First-principles data

* C6H6BrN (space group P21/m), under 6 GPa pressure: r2SCAN+D3(BJ) (remark: without LO-TO splitting) maximum zone-center phonon frequency (no LO-TO splitting) 3247 cm-1
* Mg2HgZnTe4 (space group Pm): SevenNet-l3i5 (machine-learned potential) (remark: without LO-TO splitting) maximum zone-center phonon frequency (no LO-TO splitting) 234 cm-1
* CuSbTe3 (space group Cmc21): MACE-MPA-0 (machine-learned potential) (remark: without LO-TO splitting) maximum zone-center phonon frequency (no LO-TO splitting) 164 cm-1
* Ga4SiC4 (space group P63mc): SevenNet-l3i5 (machine-learned potential) (remark: without LO-TO splitting) maximum zone-center phonon frequency (no LO-TO splitting) 752 cm-1
* Ru2PtNiAl4 (space group P4mm): DFT (PBEsol) (remark: without LO-TO splitting) maximum zone-center phonon frequency (no LO-TO splitting) 382 cm-1
* MgSnS2 (space group Pmmm): PET-OMat-S (machine-learned potential) (remark: without LO-TO splitting) maximum zone-center phonon frequency (no LO-TO splitting) 304 cm-1
* PtCu6Al7 (space group P2/m): DFT (PBEsol) (remark: without LO-TO splitting) maximum zone-center phonon frequency (no LO-TO splitting) 368 cm-1
* WAu8 (space group I4/mmm): MACE-MPA-0 (machine-learned potential) (remark: doubtful: it relaxed to a cell whose proportions differ from the given one's by over 8%; without LO-TO splitting) maximum zone-center phonon frequency (no LO-TO splitting) 123 cm-1